DFT results

At the scalar-relativistic r2SCAN level, a two-atom system of uncharged Cu and Mo in free space (lowest state found, E(AB) − E(A) − E(B)) (remark: not checked against measurements) shows an interaction energy (0.7 Å apart) of 558.9 eV, an interaction energy (0.8 Å apart) of 319.8 eV, an interaction energy (0.9 Å apart) of 191.9 eV, an interaction energy (1 Å apart) of 118.4 eV, an interaction energy (1.1 Å apart) of 73.97 eV and an interaction energy (1.2 Å apart) of 46.44 eV.